cluster of 2 Mo atoms on adsorbate-free Si(100) in the p(2×2) buckled-dimer reconstruction, lowest total energy among the structures sampled, no cluster-surface reaction by DFT (PBEsol) (remark: the same calculation in r2SCAN+rVV10 missed its lab check; may include a change of the surface itself; the intact adatom is only metastable; rests on an intact structure that is metastable against reacting with the surface) => Eb/n relative to isolated adatoms (positive = attractive) -0.10 eV, dissociation energy for loss of one atom as an isolated adatom -0.20 eV
product complex of the gas-phase ligand exchange Co(tmeda)Cl2 + SiH(CH3)3 → CoH(tmeda)Cl + SiCl(CH3)3, quartet; tmeda: tetramethylethylenediamine by r2SCAN-D4//ωB97X-D3(BJ) (remark: not checked against measurements) => enthalpy relative to the separated reactants at 298 K 39.8 kJ/mol
non-crystalline In–Ga–Zn oxide with [In]:[Ga]:[Zn] = 1:3:2, Zn atom (bonded to 4 O; 3.74 Å from the defect) at interstitial H (charge -1; as a hydroxyl; nearest metals Ga at 2.4 Å, Zn at 2.5 Å, In at 2.6 Å, Zn at 2.8 Å and Zn at 2.8 Å) by r2SCAN meta-GGA (remark: not checked against measurements; a learned potential made the glass; metals trap two of the electrons, and in HSE06 such forms are almost never as stable as charge +1; without the cell's charged background, about 0.2 eV higher per unit of positive charge; with the core hole its sign may differ) => initial-state chemical shift of the Zn 1s binding energy from its mean in the defect-free film 0.30 eV, initial-state ΔBE(Zn 1s) vs. the same atom without the defect 0.47 eV
GaF3(01-12) with a single GaF3 unit added, reaction Ga* + 3 F* + 2 Si(CH3)3(OCH3)(g) → GaF(OCH3)2(g) + 2 SiF(CH3)3(g) at the added Ga atom (originally bonded to 6 F), in-plane supercell area: 2.01 nm2 by ωB97M-V//r2SCAN+rVV10 (remark: r2SCAN+rVV10 missed its lab check on which materials etch) => overall reaction energy per removed atom 2.24 eV
amorphous In-Ga oxide (In:Ga = 1:2), O atom (bonded to 1 In and 2 Ga; to 2 In and 2 Ga without the defect; 3.95 Å from the defect) at interstitial H (charge -1; as H on metal; nearest metals In at 1.8 Å, In at 2.0 Å, Ga at 2.7 Å, Ga at 2.9 Å and Ga at 3.0 Å) by HSE06 on r2SCAN geometries (remark: such values missed their lab check; a learned potential made the glass; usually not the lowest form at this charge) => electric quadrupole coupling constant C_Q of the O-17 nucleus 4.06 MHz
tungsten (W), migration of the Ta_{W}–V_{W} pair, path: the lowest for long-range travel by r2SCAN meta-GGA (remark: the same calculation in PBEsol missed its lab check) => lowest principal value of the elastic dipole difference, saddle point minus orientation-averaged ground state (positive = expansive) -4.7 eV, intermediate principal value of the saddle-point elastic dipole tensor relative to the orientation-averaged ground state (positive = expansive) 4.4 eV, ΔP_max, largest principal elastic dipole of the transition state after subtracting the orientation-averaged ground-state dipole (positive for dilatation of the crystal) 5.3 eV
gaseous SbH2Me, name: dihydrido(methyl)antimony by binary-encounter-Bethe (BEB) theory on G0W0 levels//ωB97X-D3(BJ) (remark: not checked against measurements) => electron kinetic energy at the ionisation cross-section peak (E_peak) 58 eV
the gas-phase silylation W(CH3)6 + Si2H6 → W(SiH3)(CH3)5 + SiH3CH3 by ωB97M-V//ωB97X-D3(BJ) => ratio of the Eckart tunneling-corrected to the uncorrected rate constant for the highest TS at 100 °C 1, ratio of the Eckart tunneling-corrected to the uncorrected rate constant for the highest TS at 200 °C 1, ratio of the Eckart tunneling-corrected to the uncorrected rate constant for the highest TS at 300 °C 1, ratio of the Eckart tunneling-corrected to the uncorrected rate constant for the highest TS at 400 °C 1
Ge4Se3S in P-1, #2, Mo_{Ge} defect, chemically ordered alloy, 2i lattice site, coordination shell of 1 S and 2 Se with mean radius 2.53 Å by r2SCAN+rVV10 => QTAIM charge of the Mo atom with the defect in the +1 charge state 1.16 e, QTAIM charge of the Mo atom with the defect in the 0 charge state 0.98 e, QTAIM charge of the Mo atom with the defect in the -1 charge state 0.83 e, QTAIM charge of the Mo atom with the defect in the -2 charge state 0.70 e
GaP (space group F-43m) doped with Cd to 1.5×10²¹ cm⁻³ (6.25% substitution of Ga), periodic neutral impurities, r2SCAN lattice of the undoped host, spin-orbit coupling neglected by TASK on r2SCAN geometries (remark: not checked against measurements) => zone-folding-corrected Fermi velocity ratio vF(doped)/vF(undoped band) 0.94, spectral weight of the unfolded band at the Fermi surface 73 %, site-projected band weight on Cd (Fermi surface) 6.8 %, percentage contribution of the replaced atom to the undoped band at the Fermi level 1.7 %
the gas-phase protolysis Ta((CH3)3CN)(N(CH3)2)3 + H2O2 → Ta((CH3)3CN)(N(CH3)2)2(OOH) + HN(CH3)2 by transition-state theory with Eckart tunneling on PBE0-D3(BJ)//ωB97X-D3(BJ) (remark: the same calculation in ωB97M-V missed its lab check on rates; part of the path wasn't followed, so the barrier may be higher; overstated, as the saddle lies below the reactants) => log10 of the high-pressure-limit rate constant (cm³ molecule⁻¹ s⁻¹) at 100 °C -10.8, log10 of the high-pressure-limit rate constant (cm³ molecule⁻¹ s⁻¹) at 200 °C -11.7, log10 of the high-pressure-limit rate constant (cm³ molecule⁻¹ s⁻¹) at 300 °C -12.3, log10 of the high-pressure-limit rate constant (cm³ molecule⁻¹ s⁻¹) at 400 °C -12.6
elementary step cyclo[CH(CH2CH3)CH2CH2CH2CH2]* → cyclo[C(CH2CH3)CH2CH2CH2CH2]* + H* on the Ir(100) surface by r2SCAN+rVV10//rev-vdW-DF2 (remark: not checked against measurements) => reaction energy relative to isolated adsorbed species, without coadsorbate interactions -0.34 eV